Calculations on a 3-atom zinc nucleus on the clean distorted cubic TaN(100) surface (minimum-energy configuration found, non-reacted with the surface) with r²SCAN+rVV10 (remark: this method missed its lab check; the slab's magnetism may be an artefact; a soft, vacancy-free slab, unlike the real crystal) yield a −E_form per atom of the adsorbed cluster, relative to isolated adatoms (positive = stable) of 0.29 eV, an energy cost of splitting off one atom as an isolated adatom of 0.57 eV, an E_form per atom (vs. bulk metal) of 0.59 eV and an average energy per atom needed to remove all atoms of the cluster from the surface to vacuum as free atoms of 1.10 eV.
With r²SCAN, we obtain for a Zn atom (bonded to 4 O; 2.80 Å from the defect) at interstitial H (charge +1; as a hydroxyl; nearest metals Zn at 2.4 Å, In at 2.6 Å, In at 2.7 Å, In at 2.8 Å and Zn at 2.8 Å) in amorphous In-Zn mixed oxide with a molar In-to-Zn ratio of 5:1 (remark: not checked against measurements; a learned potential made the glass; without the cell's charged background, about 0.2 eV higher per unit of positive charge; with the core hole its sign may differ) a Zn 1s BE shift (initial state only) vs. mean Zn BE of the defect-free film of -0.08 eV and a change in the atom's initial-state Zn 1s binding energy on introducing the defect of 0.03 eV.
Calculations on the gas-phase ligand exchange NiCl2 + SiH3N(CH3)2 → Ni(N(CH3)2)Cl + SiH3Cl with transition-state theory with Eckart tunneling on ωB97M-V//ωB97X-D3(BJ) (remark: not checked against measurements; the pair may be trapped as a complex) yield a base-10 logarithm of the limiting high-pressure rate constant k_∞ in cm³ molecule⁻¹ s⁻¹ at 100 °C of -16.2, a base-10 logarithm of the limiting high-pressure rate constant k_∞ in cm³ molecule⁻¹ s⁻¹ at 200 °C of -15.8, a base-10 logarithm of the limiting high-pressure rate constant k_∞ in cm³ molecule⁻¹ s⁻¹ at 300 °C of -15.5 and a base-10 logarithm of the limiting high-pressure rate constant k_∞ in cm³ molecule⁻¹ s⁻¹ at 400 °C of -15.3.
With r²SCAN, we obtain for interstitial Ar in AlGa3P4 [P-43m] (alloy with an ordered atomic arrangement) a d_min(Ar–Ga), q = +2 of 2.51 Å and a d_min(Ar–Al), q = 0 of 2.44 Å.
With transition-state theory on r²SCAN+rVV10, we obtain for the ligand transfer F* + Al(CH3)3 → CH3* + AlF(CH3)2, which hands CH3 to a top Hf atom (originally bonded to 5 F and 3 O; already with 1 CH3 in place of as many F) on fluorinated monoclinic HfO2(-111), with 18.3 F per nm² (1.31 nm² cell) (remark: this method missed its lab check on barriers; a higher saddle may lie on the way; a surface atom is also pulled from its site; the products lie above the transition state; the starting surface has a lower form; the surface is metastable, as it has a lower form) a base-10 logarithm of the forward rate per unoccupied site in s⁻¹, from the gas at 1 Torr, 150 °C of -2.3, a base-10 logarithm of the forward rate per unoccupied site in s⁻¹, from the gas at 1 Torr, 250 °C of -2.1, a base-10 logarithm of the forward rate per unoccupied site in s⁻¹, from the gas at 1 Torr, 350 °C of -1.9, a log10 k_ads→TS (s⁻¹) at 150 °C, adsorbed state as reactant of 1.1, a log10 k_ads→TS (s⁻¹) at 250 °C, adsorbed state as reactant of 3.0 and a log10 k_ads→TS (s⁻¹) at 350 °C, adsorbed state as reactant of 4.3.
Calculations on an O atom (of a hydroxyl; neighbours In at 2.15 Å (which has 6 O), In at 2.24 Å (6 O), In at 2.39 Å (5 O); H at 0.981 Å; 0.98 Å from the defect) at interstitial H (charge +1; as a hydroxyl; nearest metals Ga at 2.6 Å, In at 2.6 Å, Ga at 2.7 Å, In at 2.8 Å and In at 3.0 Å) in amorphous In-Ga-Zn oxide (In:Ga:Zn = 2:3:1) (1 eV broadening, energy scale calibrated to ZnO's measured peak) with LAK with a full core hole on r²SCAN geometries (remark: not checked against measurements; a learned potential made the glass) yield an O K-edge XANES peak height (absolute cross section, peak 1 of 2) of 1.24 Mb and an oxygen K-edge photoabsorption cross section at peak 2 of 2 of 0.40 Mb.
Calculations on COOH* on p-cymene-precovered Ru(10-15) (0.6 cymene/nm²) (1.69 nm² cell, cymene: p-cymene) with rev-vdW-DF2 (remark: the search may have missed a lower arrangement of the layer) yield a minimum bond length from adsorbed-species oxygen to surface ruthenium of 2.12 Å, a minimum bond length from adsorbed-species carbon to surface ruthenium of 2.05 Å, a longest O–C bond in the adsorbed species of 1.35 Å and an adsorbate O–H bond length of 0.99 Å.
Calculations on the thermal ALD cycle Mo(C6H6)2 → purge → SiH3N(CH3)2 → purge for Mo5Si3 on the Si-terminated (110) surface of Mo5Si3 (doses: 10 Pa for 2 s then 100 Pa for 10 s, with 5 s purges) with a mean-field microkinetic model on r²SCAN+rVV10//rev-vdW-DF2 (worse than guessing on published processes) (remark: this model missed its lab check; the model has no sink for the precursor's carbon, so any that stays limits growth; no growth of Mo5Si3, with solid SiC favoured; that may be false, as this functional puts deposition too far uphill; the lack of growth may be false, as a ligand can't leave in the model) yield a net number of Mo atoms deposited per unit area per cycle at 200 °C of 0.00 atoms/nm², a net number of Si atoms deposited per unit area per cycle at 200 °C of 0.00 atoms/nm², a net number of Mo atoms deposited per unit area per cycle at 300 °C of 0.00 atoms/nm² and a net number of Si atoms deposited per unit area per cycle at 300 °C of 0.00 atoms/nm².
With r²SCAN, we obtain for Mn-substituted GaAs (F-43m, 3.12% Mn occupancy on the Ga site, 6.9×10²⁰ cm⁻³) (periodic impurity array (q = 0), undoped r2SCAN latt. params., site sym. -43m, w/o SOC) (remark: the same calculation in HSE06 missed its lab check) a calculated E_g(doped) − E_g(undoped), taken between host-like band edges of -0.017 eV.
Calculations on an As dangling bond (backed by one As, one Ga and one In) with S in place of the As (charge 0; 1.3 Å into the In0.5Ga0.5As from the interface; nearest its centre are S at 0.0 Å, As at 2.4 Å and Ga at 2.5 Å) in a stack of Al2O3 on In0.5Ga0.5As(001) (As-term.) with PBEsol on HSE06 geometries (remark: atoms' shifts narrowly missed their lab check; one small model of the interface; the alloy is an ordered stand-in) yield a defect-induced initial-state ΔE_B(As 3d) for one atom at a distance of 4.3 Å from the defect center of 0.00 eV and a defect-induced initial-state ΔE_B(As 3d) for one atom at a distance of 4.4 Å from the defect center of 0.02 eV.
Calculations on the gas-phase ligand exchange Ni(dmap)2 + Si2H6 → NiH(dmap) + CH3N(CH3)CH2CH(CH3)OSiH2SiH3 (dmap: 1-dimethylamino-2-propoxide) with ωB97X-D3(BJ) yield a triplet-path TS entropy, step 1 of 2, at 298 K and 1 bar with respect to infinitely separated reactants of -155.6 J/(mol K) and a zero-point vibrational energy contribution to the TS enthalpy for step 1 of 2 relative to the separated reactants, triplet path of 4.2 kJ/mol.
With LDA on r²SCAN+rVV10 geometries, we obtain for a shorted capacitor of tetragonal (P4mm) PbZr0.5Ti0.5O3 (001) between Co-ended CoAl(001) electrodes (16 cation planes thick, ending in (Zr,Ti)O2 below and PbO above, ordered alloy, CsCl-type CoAl strained to fit the film, abrupt single-domain model, at the top electrode) (remark: the same calculation in r2SCAN+rVV10 missed its lab check; sensitive to spin; a band edge may be pinned at the Fermi level; a band edge is near the Fermi level in r2SCAN+rVV10, so carriers may spill into the film; includes any change in the interface's bonding) a switching-induced shift of the electron injection barrier (P away from minus toward the electrode) of 0.99 eV.
Calculations on a Ge atom (bonded to 1 Si at 2.41 Å and 2 Ge at 2.46 to 2.53 Å; 2.0 Å from the defect's centre; 4.8 Å into the Si0.5Ge0.5 from the interface) at a Ge vacancy (charge -1; spin moment 1 μB; 3.5 Å into the Si0.5Ge0.5 from the interface) in a stack of Si0.5Ge0.5 biaxially strained to match the underlying Si(001) substrate with HSE06 ΔSCF (remark: atoms' shifts narrowly missed their lab check; one small model of the interface; the mean of any spin-split line) yield a Ge 2p chemical shift relative to the same atom in the absence of the defect of -0.75 eV.
With rev-vdW-DF2//r²SCAN+rVV10, we obtain for the reaction O-GaMe2* + glycol → O-GaMe(OCH2CH2OH)* + CH4 (co-reactant's ligand exchange; following O-H* + GaMe3 → O-GaMe2* + CH4; the grafted Ga is bonded to one O and one OH of the surface) on (101)-oriented alpha-cristobalite SiO2 with a silanol number of 4.9 OH/nm2 (all single silanols) (simulation cell of area 1.63 nm²) (remark: r2SCAN+rVV10 missed its lab check on barriers) an activation energy from the adsorbed state of 1.27 eV, a transition-state energy relative to the separated reactants of 0.08 eV and a reverse activation energy relative to the adsorbed products of 1.05 eV.
With RPBE, we obtain for a single Cl adatom on bare RuAl(110) (remark: not checked against measurements) an adatom adsorption energy, E_ads = E(slab+atom) − E(slab) − E(atom) of -3.167 eV.
Calculations on EtSH adsorbed on Pt(111), with a quarter layer of O in fcc hollows (2×2) (molecular adsorbate, areal density 0.94 nm⁻²) with r²SCAN+rVV10 yield a min. d(S–Pt), adsorbate S to surface Pt of 2.31 Å, a shortest S-H···O hydrogen bond length, from adsorbate H to acceptor O of 2.27 Å and a largest-magnitude change in S-C bond length on adsorption (signed) of 0.011 Å.
With HSE, we obtain for F replacing O neighboring Ti replacing Hf in hafnium zirconate (HfZrO4) [Pc] (polar orthorhombic phase, Hf and Zr in alternate (001) planes, charge +2, spin 1/2, on the O site with 1 Hf and 2 Zr at a mean 2.11 Å, about C1 symmetry, nucleus: Zr with 7 O at 2.02 to 2.36 Å, 2.36 Å from the atom with the most spin) (remark: not checked against measurements) an e²qQ/h (⁹¹Zr) of -45.8 MHz and an EFG asymmetry parameter η of 0.46.
Calculations on a Zn atom (bonded to 4 O; 2.24 Å from the defect) at an O vacancy (charge +2; the missing O was bonded to 1 In, 1 Ga and 2 Zn; nearest metals Zn at 1.9 Å, Zn at 2.2 Å, Ga at 2.4 Å, In at 2.6 Å and Zn at 3.1 Å) in amorphous In-Ga-Zn oxide (In:Ga:Zn = 5:1:6) with HSE06 on r²SCAN geometries (remark: such values missed their lab check; a learned potential made the glass) yield a C_Q(⁶⁷Zn) of 44.4 MHz.
With r²SCAN, we obtain for a Zn atom (bonded to 4 O; to 5 O without the defect; 2.40 Å from the defect) at an O vacancy holding one H (charge +1; as H on metal; the missing O was bonded to 5 Zn; nearest metals Zn at 2.1 Å, Zn at 2.1 Å, Zn at 2.4 Å, Zn at 2.4 Å and Zn at 2.8 Å) in amorphous Ga-Zn mixed oxide with a molar Ga-to-Zn ratio of 1:5 (remark: such values missed their lab check; a learned potential made the glass) a C_Q(⁶⁷Zn) of -22.6 MHz and an EFG asymmetry parameter η of 0.80.
With rev-vdW-DF2 on r²SCAN+rVV10 geometries, we obtain for the reaction Si-N + HCl → Si-Cl + H-N of one molecule with one Si-N bond in Hf2Si2O5N2 glass (attack at Si bearing 2 O and 2 N, one 1.72 Å bond chosen as representative, leaving N attached to 3 Si with its other bonds 109° and 128° from it) (remark: barely checked against measurements; a learned potential made the glass; other bonds change too; probably about 0.2 eV too low, to judge by coupled cluster on molecules; the search is unsure in glasses with a metal; the attacked bond doesn't fully break) a saddle-point energy (isolated molecule + pristine glass taken as zero) of 2.11 eV.
Calculations on substitutional Mg_Ti at the coincidence-site interface of C54-structure TiSi2(001) with 3C-SiC(111) terminated by Si (1 solute per 0.59 nm², 3:7 surface-cell coincidence, twist 10.7°, SiC strain 1.6% and 1%, axes set so that a < b < c) with RPBE (remark: not checked against measurements; an idealized interface, with no sites tried inside the SiC) yield a minimum segregation energy over all sites, relative to a substitutional site in bulk TiSi2 (negative if bound) of -1.17 eV.
Calculations on the gas-phase oxidative addition IrCp + NH3 → IrH(NH2)Cp with ωB97X-D3(BJ) yield a ΔS‡(298 K, 1 bar) from separated reactants on the triplet surface of -152.5 J/(mol K) and a zero-point vibrational energy (ZPVE) contribution to the enthalpy of activation from the isolated reactants on the triplet surface of -3.1 kJ/mol.
With r²SCAN, we obtain for interstitial N neighboring a vacant Ru site in Ru2Si [Pnma] (Ru vacancy at Wyckoff 4c, nearest Si neighbor at 2.45 Å) a relaxation volume in a 192-site supercell of 3.5 Å³, a shortest defect–Si distance of 1.75 Å, a separation between the N defect and the vacancy center of 2.00 Å and a Q_Bader(N), defect atom of -1.49 e.
Calculations on the reaction H2* → 2 H* on Rh(211) precovered with 2.2 (MeCp) per nm² (1.78 nm² cell) with harmonic transition-state theory on RPBE//rev-vdW-DF2 (remark: an adsorbed state may be short-lived; it may split as it lands; no saddle, as the path falls straight to the products) yield a log10 k_f(200 °C) in s⁻¹ of 11.5, a log10 k_f(300 °C) in s⁻¹ of 11.8 and a log10 k_f(400 °C) in s⁻¹ of 11.9.